With G0W0@r2SCAN, we obtain for Cs3AuI2 in Amm2 a theoretical G₀W₀ quasiparticle band gap of 4.36 eV.
Calculations on Cs5HI4 in P4/m, no. 83 (against: Si) with G0W0@r2SCAN yield a theoretical G₀W₀ quasiparticle band gap of 5.31 eV.
With G0W0@r2SCAN, we obtain for AgCs in Fm-3m, no. 225 a theoretical G₀W₀ quasiparticle band gap of 2.17 eV.
Calculations on BiCaO13Si3Y3 in P-3, no. 147 with G0W0@r2SCAN yield a theoretical G₀W₀ quasiparticle band gap of 6.34 eV.
Calculations on BiF36Na6Nb5 in P1, no. 1 with G0W0@r2SCAN yield a theoretical G₀W₀ quasiparticle band gap of 7.36 eV.
Calculations on RaZn3O4 in P3121 with G0W0@r2SCAN yield a theoretical G₀W₀ quasiparticle band gap of 3.17 eV.
With G0W0@r2SCAN, we obtain for InMoNbO7 in Pca2_1, no. 29 a theoretical G₀W₀ quasiparticle band gap of 4.09 eV.
Calculations on BaO9Te3 in P2_1/m, no. 11 with G0W0@r2SCAN yield a theoretical G₀W₀ quasiparticle band gap of 3.84 eV.
Calculations on P3S6Tm6Y in P-31m, no. 162 (against: TiO2) with G0W0@r2SCAN (remark: 4f levels left out) yield a theoretical G₀W₀ quasiparticle band gap of 1.48 eV.
In the lab, SiC (P63mc) shows a band gap of 3.0 eV (6H, 300 K). Calculations on 6H-silicon carbide in P6_3mc, no. 186 with G0W0@r2SCAN yield a theoretical G₀W₀ quasiparticle band gap of 3.26 eV.
Calculations on AlBa3H2NO3 in Fmm2, no. 42 with G0W0@r2SCAN yield a theoretical G₀W₀ quasiparticle band gap of 5.22 eV.
With G0W0@r2SCAN, we obtain for CsLiO in P4/nmm a theoretical G₀W₀ quasiparticle band gap of 3.84 eV.